Computed values

NiPt₄RuSi₄ [Amm2] by DFT (PBEsol) → bulk modulus 209 GPa
Zr6FeSb2 [P-62m] by r2SCAN meta-GGA → bulk modulus 121 GPa